Computed values

Crystal & Symmetry & System & Functional & Remark & Result \\
\hline
ZrTeFI & R3m & 40% unlike-species pairs, R3m ordering & rVV10 & - & computed band gap 0.70 eV \\
Li8SnPbO8 & Amm2 & - & HSE06 hybrid DFT & - & lattice parameter along the a axis 6.438 angstrom; unit-cell edge length b 8.216 angstrom; unit cell dimension c 7.265 angstrom; density 4.403 g/cm³; avg. NN distance r$_{NN}$ 1.949 angstrom \\
MoPdTe$_{4}$ & P2$_{1}$/c & - & DFT (PBEsol) & - & near-Fermi-level density of states (DOS, window half-width ≈ 0.4 eV) 0.608 states/eV per atom; Voigt–Reuss–Hill shear modulus 49.98 GPa; aggregate Young's modulus Y (VRH) 127.9 GPa; Poisson's ratio from the Hill-averaged bulk and shear moduli 0.280; longitudinal sound speed in the polycrystalline material 4.416 km s⁻¹; polycrystalline transverse sound velocity 2.442 km s⁻¹ \\
SmNiRuGe$_{2}$ & I-4m2 & - & r2SCAN meta-GGA & - & mean atomic volume 17.5 Å³ per atom \\
Ba$_{2}$Pt$_{2}$Pd$_{2}$P$_{3}$ & I-4m2 & - & HSE12s & - & computed band gap 0.00 eV \\
AgAu$_{2}$InBi$_{2}$ & P-4m2 & fixed AgAu$_{2}$InSb$_{2}$ cell & SevenNet-0 (machine-learned potential) & doubtful: it relaxed to a cell whose proportions differ from the given one's by over 8% & elastic stiffness constant C$_{11}$ 94.08 GPa; elastic stiffness constant C$_{12}$ 69.48 GPa; elastic stiffness constant C$_{13}$ 75.36 GPa; elastic stiffness constant C$_{33}$ 97.20 GPa; elastic stiffness constant C$_{44}$ -20.95 GPa \\
RuP & Pnma & at p = 8 GPa & PET-OMat-S (machine-learned potential) & - & mean atomic volume 13.1 Å³ per atom \\
Sc4BiSe3 & I4/mmm & - & HSE06 hybrid DFT & - & computed band gap 0.00 eV \\
CuN$_{3}$ & I4$_{1}$/amd & at p = 2 GPa & rev-vdW-DF2 & - & mean atomic volume 11.1 Å³ per atom \\
Mn2FeGe & P4/mmm & - & r2SCAN meta-GGA & doubtful: it relaxed to a cell whose proportions differ from the given one's by over 8% & mean atomic volume 12.8 Å³ per atom \\
Pt4CoNiCu8 & P2/m & - & SOGGA & - & magnetic moment per atom 0.15 μB/atom \\
Sr$_{2}$FeNbO$_{6}$ & C2/m & uniaxially strained by +2.4% along [010] & r2SCAN meta-GGA & not the ground state & magnetic moment per atom 0.50 μB/atom \\
ordered Hg$_{0.125}$Cd$_{0.875}$S$_{0.75}$Se$_{0.25}$ & P3m1 & - & DFT (PBEsol) & - & conduction-band effective mass 0.07 mₑ \\
Na$_{2}$ScBiSe$_{2}$S$_{2}$ & P2/m & (001) biaxial strain, ε$_{∥}$ = +1.5%, ε$_{⊥}$ = 0 & vdW-DF-cx & doubtful & conduction-band effective mass 0.81 mₑ \\
TaNb2Ni2Al7 & Cm & +1% biaxial strain in the (100) plane & DFT (PBEsol) & - & mean atomic volume 15.1 Å³ per atom \\
Hf$_{8}$Pt & I4/mmm & - & SCAN+rVV10 & doubtful: it includes the strain energy of another functional's geometry & formation energy from the elements -0.17 eV/atom \\